Calculated properties

crystal  space group  case  method  result
Cs₄CrGeBr₁₂  #166  -1.5% uniaxial strain along [0001]  PBEsol  mean lateral strain ε_lat 0.372 %
Cr2AgS4  Fd-3m  spins tetrahedral  PBEsol  net magnetization 0.00 μB/atom
Y₃Mg₄Al₂  #12  on the lattice of Y3In4Al2  r2SCAN+SOC  density of electronic states g(E) within roughly 0.2 eV on either side of the Fermi level 0.698 states/eV per atom
LiYTi2O6  R3  -  HSE06  formation enthalpy -3.23 eV per atom